First-principles data

Formula, Symmetry, System, Theory, Remark, Result
parallel-stacked MoSe2-on-WSe2 heterobilayer in the AbA CaC configuration, -, "site order bottom to top, uppercase = anion, coherently strained layers", HSE06 on r²SCAN+rVV10 geometries, not checked against measurements, valence band maximum relative to the vacuum above (at K) -5.464 eV; share of the valence band maximum on layer 1 from the bottom 99 %; share of the valence band maximum on layer 2 from the bottom 1 %; conduction band minimum relative to the vacuum above (at K) -3.807 eV; share of the conduction band minimum on layer 1 from the bottom 0.00 %; share of the conduction band minimum on layer 2 from the bottom 100 %
a shorted capacitor of tetragonal (P4mm) PbTiO3 (001) between Pt(001) electrodes, -, "17 cation planes thick, ending in PbO, fcc Pt strained to fit the film, abrupt single-domain model, with La in place of all the outermost cations at its top interface", r²SCAN+rVV10, "not checked against measurements; carriers spilled into the film in r2SCAN+rVV10, so barriers and fields reflect a pinned band edge, not the interface; a band edge is near the Fermi level in r2SCAN+rVV10, so carriers may spill into the film", difference between the polarities in the two interfaces' mean electron barrier (polarized up minus down) -1.04 eV
gaseous GeCl3(SMe), -, name: trichloro(methanethiolato)germane, r²SCAN-D4//ωB97X-D3(BJ), not checked against measurements, vertical ionization energy 9.60 eV; adiabatic ionization energy 9.21 eV; vertical electron affinity 0.47 eV; adiabatic electron affinity 1.76 eV; anion vertical detachment energy 3.24 eV
polar orthorhombic (Pca21) Hf0.5Zr0.5O2 with Ca on 6.25% of the cation sites and compensating vacancies on 3.12% of the O sites, -, "(001) film at +2% biaxial strain, one quasi-random Hf15Zr15Ca2O62 cell", HSE06 on r²SCAN+rVV10 geometries, not checked against measurements, computed band gap (counting any defect levels) 5.0 eV
amorphous Al2O3 with 7.2 F atoms/nm², -, "C atom (bonded to 3 H and C; C-C 1.54 Å; one of 2 alike) of intact adsorbed AlEt3, adsorption density 0.90 nm⁻²", PBEsol ΔSCF on r²SCAN+rVV10 geometries, "its lab check passed, but had no case like this; one small patch, and a learned potential made the glass; the surface is metastable, as it has a lower form; partly dissociated, with a bond stretched by over 18%; a bond of the surface opens", "core-level C 1s binding energy (from the vacuum level of the adsorbate-free surface, calibrated to one measured line) 290.35 eV"
O-vacancy defect in a-In-Ga-Zn-O of metal composition In:Ga:Zn = 4:1:1 (atomic), -, "174-atom model no. 2, E_F = E_CBM, chemical potential from ½O2", DFT-r2SCAN, a learned potential made the glass; not checked against measurements, formation energy at the most stable site (charge 0) 2.58 eV
dissociative electron capture by SbH to give Sb + H⁻ in the gas phase, -, -, PBE0-D3(BJ)//ωB97X-D3(BJ), not checked against measurements, thermochemical threshold energy at 0 K 1.88 eV
"Zn0.67Mg0.33O (wurtzite), Sn content 4.17% of cation sites, compensating cation vacancies 4.17% of cation sites", -, "zero pressure, one Zn28Mg16Sn2O48 SQS, single-domain state", r²SCAN+rVV10, this method missed its lab check, piezoelectric constant d31 -17.5 pm/V; piezoelectric constant d15 -8.4 pm/V
gas-phase dissociative electron attachment e⁻ + Al(iPr)2 → Al(iPr) + iPr⁻, -, -, PBE0-D3(BJ)//ωB97X-D3(BJ), not checked against measurements, thermochemical threshold energy at 0 K 1.91 eV
bare C54-phase TiSi2(001), -, "reaction Ru(tmm)(CO)3 → Ru(CO)3* + tmm* (Ru(tmm)(CO)3 = tricarbonyl(trimethylenemethane)ruthenium), slab cell with a surface area of 1.57 nm²", rev-vdW-DF2//r²SCAN+rVV10, "r2SCAN+rVV10 missed its lab check on barriers; from a constrained structure, not a true saddle; the slab has a lower form", activation barrier (from the adsorbed state) 0.26 eV; transition-state energy (relative to the separated reactants) -2.45 eV
single Sn adatom on a MoS2 monolayer, -, -, HSE06//r²SCAN+rVV10, the same calculation in r2SCAN+rVV10 missed its lab check on barriers; functionals disagree on its spin, hopping diffusion barrier in the easiest direction 0.177 eV
amorphous In-Ga-Zn-O (In:Ga:Zn = 5:1:3), -, "O atom (of a hydroxyl; neighbours Zn at 2.03 Å (which has 4 O), Zn at 2.08 Å (4 O), In at 2.28 Å (6 O); H at 0.996 Å; 1.0 Å from the defect) at interstitial H (charge +1; as a hydroxyl; nearest metals Zn at 2.3 Å, Zn at 2.6 Å, In at 2.6 Å, In at 2.6 Å and Ga at 2.8 Å)", LAK ΔSCF on r²SCAN geometries, "a learned potential made the glass; without the cell's charged background, about 0.2 eV higher per unit of positive charge", core-level O 1s binding-energy shift (relative to its element's mean in the defect-free film) 1.52 eV
HF on the fluorinated (111) surface of bixbyite In2O3 carrying 3.4 bridging F atoms per nm², -, "coverage 0.56 per nm², reacted: split into F (on In) and H (on O), 1 F-H bond opened", r²SCAN+rVV10, not checked against measurements; other products may be lower, reactive adsorption energy from the gas (negative if exothermic) -1.22 eV
Al3Sc, Pm-3m, "Ta on Sc's site at the antiphase boundary on (111), with a shift of 1/2[1-10]", RPBE on rescaled r²SCAN geometries (VASP), not checked against measurements; the reference site may not be converged, "segregation energy (on the site nearest the fault plane, negative if bound) -0.443 eV"
"amorphous MoO3 with an OH density of 4.1 nm⁻², as a model of native Mo oxide", -, "reaction O-H* + HfCl4 → O-HfCl3* + HCl at a full inhibitor layer of 3-hexyne (bound by hexyne + H* → C6H11*; 2.7 per nm²), less one molecule per cell,, supercell area 1.46 nm², p_gas = 10 Pa", transition-state theory on rev-vdW-DF2//r²SCAN+rVV10, "not checked against measurements; a surface atom is drawn up, over an unknown barrier; from a constrained structure, not a true saddle; one patch of a glass that a learned potential made; the products lie above the transition state; with estimated vibrations", Arrhenius activation energy of the reaction from the adsorbed state (250 °C) 0.22 eV; log10 of the rate constant of the reaction from the adsorbed state in s⁻¹ (250 °C) 11.0; log10 of the reaction probability per collision (250 °C) -1.6
"EtOH adsorbed on chlorinated rutile TiO2(110), with 2.6 terminal Cl and 2.6 bridging Cl per nm²", -, molecularly adsorbed at 0.87 per nm², RPBE-D3//r²SCAN+rVV10, not checked against measurements; depends on the slab's thickness, adsorption energy (negative if bound) -1.27 eV